Simulation summary

Formula & Space group & System & Theory & Theoretical bandgap energy [eV] \\
\hline
hexagonal LaAgO$_{2}$ & #194 & P = 20 GPa & PW91 & 3.00 \\
tetragonal LaAgPb$_{5}$ & #123 & +0.75% isotropic strain within the (001) plane & r2SCAN & 0.00 \\